r2SCAN+rVV10 gives the etch step *Ir + *OH + HCl(g) → *Ir-Cl + H2O(g) (HCl turning OH into H2O; once the site has reacted with 1 HCl) on clean IrO₂(110) surface (surface area of 1.20 nm² per cell) (remark: not checked against measurements; a better way to the gas may need less; no saddle was found) an overall activation energy with desorption included, taken as the largest climb from any state to a later one of 2.72 eV.
rev-vdW-DF2//r2SCAN+rVV10 predicts that the etch step *PtBr + *Br → PtBr2(g) (the Pt is an adatom, and takes Br from the terrace) on Pt(111) with its terrace covered by 0.9 Br per nm² (surface area of 1.07 nm² per cell) (remark: not checked against measurements; a higher saddle may lie on the way; its electronic state is in doubt; the open-shell product is less sure) has an overall activation energy with desorption included, taken as the largest climb from any state to a later one of 3.55 eV.